First-principles data

Compound; Theory; Remark; Ea for hopping along the fast-diffusion direction [eV]; Activation energy for adatom exchange with a surface atom [eV]
single Ru adatom on W(110) with Ni in a quarter of its top layer; RPBE; "not checked against measurements; the added element's arrangement is assumed"; 0.903; 1.298
Cu self-adatom on Cu(111) with 25 at.% Pb in the outermost layer; r²SCAN+rVV10; "not checked against measurements; the added element's arrangement is assumed"; 0.504; 0.951